Simulation summary

the gas-phase ligand exchange AlF3 + SiH3N(CH3)2 → Al(N(CH3)2)F2 + SiH3F | collision-limit rate theory on PW6B95-D3(BJ)//ωB97X-D3(BJ) (remark: not checked against measurements; no saddle was found, and the real rate may be far lower; the pair may be trapped as a complex) | log10 rate constant (upper bound, cm3 molecule-1 s-1, 100 °C, high-P limit): -9.9 | log10 rate constant (upper bound, cm3 molecule-1 s-1, 200 °C, high-P limit): -9.9 | log10 rate constant (upper bound, cm3 molecule-1 s-1, 300 °C, high-P limit): -9.9 | log10 rate constant (upper bound, cm3 molecule-1 s-1, 400 °C, high-P limit): -9.9